When the (110) surface of Y4C5 in Pbam is calculated with RPBE, the E_ads(N) from RPBE is -1.35 eV.

We ran r2SCAN meta-GGA on the Ta₂ReOs₄GeB₂(311) surface in P4/mbm, no. 127 and found that its work function is 4.87 eV.

When VPtB₃ in Cmcm, no. 63 is calculated with DFT (PBEsol), the volumetric mass density is 10.43 g/cm3, the decomposition energy (negative if stable) is 159 meV per atom and the DOS at the Fermi level is 0.32 per eV per atom.

We ran r2SCAN meta-GGA on the B2 TaMo(211) surface and found that its surface energy γ is 3.22 J m-2.

When Ni on Cu's site in Cu2InAlSe3S in P1 is calculated with r²SCAN, against HSE06's band edges, the E_C − E_D is 0.85 eV and the trap depth of the deepest defect level, relative to the nearest band edge is 0.74 eV.

We ran DFT (PBEsol) on Ca₃Y₂Hf₇Al₂Te₅ in I4/mmm, no. 139 and found that its surface energy of the most stable facet and termination is 0.34 J m-2 and its work function of the most stable termination of the lowest-energy surface is 3.14 eV.

We ran r2SCAN meta-GGA on a neutral O vacancy in BiAlO4 in I41md (O-rich) and found that its E_form is 1.54 eV.

When LaBiSbI₃ in P3, no. 143 is calculated with r²SCAN+rVV10, the calculated band gap is 0.66 eV.

When Mn₈Ga₂Al₇Sn in Cmcm, no. 63 is calculated with r2SCAN meta-GGA, the maximum local magnetic moment is 3.14 μ_B, the magnetization is 0.00 T, the Fermi-level spin polarization magnitude is 0.00 % and the energy of the lowest non-ferromagnetic order relative to the ferromagnetic state is -25 meV per magnetic atom.

When CaAuAlF₁₀ in P3, no. 143 is calculated with r²SCAN+rVV10, the shear modulus of elasticity is 4 GPa and the elastic modulus (E) is 10 GPa.

We ran r2SCAN meta-GGA on RuOF₂ in P6/mmm, no. 191 and found that its E_f is -1.63 eV atom⁻¹.

When YAlS3 in Pnma is calculated with r2SCAN meta-GGA, the E_f is -1.80 eV atom⁻¹.